At the HSE06 level, the (110) facet of Al4Cu5 (I4/mmm, no. 139) (5.6-Å-thick slab) shows a calculated band gap of 0.0 eV. According to PBEsol, the (001) facet of Zn3Zr2 (Cmcm, no. 63) (8.4-Å-thick slab) has a calculated band gap of 0.0 eV. At the HSE12s level, the (11-20) facet of OSc3 (P6322, no. 182) (13.9-Å-thick slab) shows a calculated band gap of 0.0 eV. According to HSE06, NbW4Mo (P3m1) has a calculated band gap of 0.0 eV. At the HSE06 level, AlAs5B4InSb (Cm, no. 8) shows a calculated band gap of 0.0 eV. At the HSE12s level, an isolated sheet of Hf2S4Se2Ti (C2/m, no. 12) (layer count 1) (remark: doubtful: the run may have ended in a false, metastable or unconverged electronic or spin state) shows a calculated band gap of 1.1 eV. At the HSEsol level, a slab model of the (11-20) surface of Ni2Pt7 (approx. thickness: 7 Å, orientation: {211} (parent cubic basis), substitution: Ir for outermost Pt) shows a calculated band gap of 0.0 eV. According to HISS, an isolated sheet of GaI4Y (C2/m, no. 12) (3 monolayers) has a calculated band gap of 2.2 eV. According to r2SCAN0, Cd3HgBeSTe4 (Pm) has a calculated band gap of 1.9 eV. At the LDA level, the (101) surface of Rb2TcCl2Br4 (I4/mmm) (17.5 Å film) shows a calculated band gap of 0.0 eV. According to HSE06, Ti4Ni2P3 (Amm2) has a calculated band gap of 0.0 eV. According to WC, B2Fe3Zr (P6/mmm, no. 191) has a calculated band gap of 0.0 eV. According to r²SCAN, Hf5Sb4 (I4/m, no. 87) has a calculated band gap of 0.0 eV. According to HSE06@PBE, a sheet of stibnite Sb2S3 (Pnma) (2 layers) has a calculated band gap of 1.9 eV. As measured, bulk Sb2S3 (Pnma) has a band gap of 1.7 eV (0 K). At the r2SCAN+SOC level, the (001) facet of Au2Pd6Pt (C2/m, no. 12) (15.8-Å-thick slab) shows a calculated band gap of 0.0 eV. At the rVV10 level, a sheet of TaWMoSe6 (Cm) (1 layer) shows a calculated band gap of 0.0 eV. At the HSE06 level, the (10-10) surface of Bi2SbTe (R-3m) (8.0 Å film) shows a calculated band gap of 0.0 eV. At the HSE06 level, BaO3Zn2 (Immm, no. 71) shows a calculated band gap of 3.1 eV. According to HISS, the (010) surface of Rb2CuTaSe4 (Fddd) (17.3 Å film) has a calculated band gap of 2.5 eV. At the HSE06 level, Pb8S2Se5Te (I4/mmm, no. 139) shows a calculated band gap of 0.7 eV. At the HISS+SOC level, the (001) facet of Bi2MgO6 (P42/mnm, no. 136) (4.9-Å-thick slab) shows a calculated band gap of 3.3 eV. Measurements on bulk Bi2MgO6 (P42/mnm) find an optical gap of 1.8 eV (diffuse reflectance). According to HSE12, the (11-20) facet of BaPt (P63/mmc, no. 194) (7.5-Å-thick slab) has a calculated band gap of 0.0 eV. At the HSE06 level, the (110) facet of Mo8Ru (I4/mmm, no. 139) (19.8-Å-thick slab) shows a calculated band gap of 0.0 eV. According to PBEsol, the (11-20) facet of ζ-C3V4 (5.8-Å-thick slab) has a calculated band gap of 0.0 eV. At the HSE06 level, AuBiAs (P213) shows a calculated band gap of 0.0 eV. At the PBEsol level, BaCs2Hg2S4 (C2/m, no. 12) shows a calculated band gap of 1.3 eV. According to DSH, NaO8P3 (C2/m, no. 12) has a calculated band gap of 9.4 eV. According to HSE06, the (100) surface of RbIn4I5 (I4/m) (10.9 Å film) has a calculated band gap of 2.8 eV. At the optB88-vdW level, Na2Ni2S4Ti (C2/m, no. 12) shows a calculated band gap of 0.0 eV. At the r²SCAN level, Co3Ti2Zr (P4/mmm, no. 123) shows a calculated band gap of 0.0 eV. According to HSE06, PtSe6Ta2 (C2/m, no. 12) has a calculated band gap of 0.0 eV. At the HSE06 level, the (010) facet of As3Pd2Sr3 (Cmcm, no. 63) (11.2-Å-thick slab) shows a calculated band gap of 0.0 eV.